Calculated properties

Formula  Case  Functional  Remark  ΔΦB,n,top relative to the unmodified interface [eV]
zero-bias junction of FE Hf0.5Zr0.5O2(001) (Pca2_1) with Ti-terminated TiN(111) on both sides  8 cation planes thick, ordered alloy, rock-salt TiN strained to fit the film, abrupt single-domain model, polarization counted from cubic fluorite, with Nb in place of the metal of the electrode's first plane at its top interface, polarized away from the top interface  r²SCAN+rVV10  not checked against measurements; the film became distorted at an interface; the reference film became distorted at an interface  0.08
a shorted capacitor of polar (Pca21) Hf0.5Zr0.5O2 (001) between W(110) electrodes  8 cation planes thick, ordered alloy, bcc W strained to fit the film, abrupt single-domain model, polarization counted from cubic fluorite, with Ru in place of the metal of the electrode's first plane at its top interface, polarized toward the top interface  PBEsol on r²SCAN+rVV10 geometries  not checked against measurements; an electrode reconstructed  0.44
shorted metal-ferroelectric-metal structure of Pca2_1 Hf0.5Zr0.5O2(001) with Mo(110) as top and bottom electrodes  8 cation planes thick, ordered alloy, bcc Mo strained to fit the film, abrupt single-domain model, polarization counted from cubic fluorite, with Ti in place of the metal of the electrode's first plane at its top interface, polarized toward the top interface  TASK on r²SCAN+rVV10 geometries  not checked against measurements; a band edge is near the Fermi level in r2SCAN+rVV10, so carriers may spill into the film; electrons in the film probably pin an interface's barrier  -1.40
shorted metal-ferroelectric-metal structure of Pca2_1 Hf0.5Zr0.5O2(111) with Ru(0001) as top and bottom electrodes  6 cation planes thick, ordered alloy, hcp Ru strained to fit the film, abrupt single-domain model, polarization counted from cubic fluorite, with Mo in place of the metal of the electrode's first plane at its top interface, polarized toward the top interface  TASK on r²SCAN+rVV10 geometries  not checked against measurements  -0.83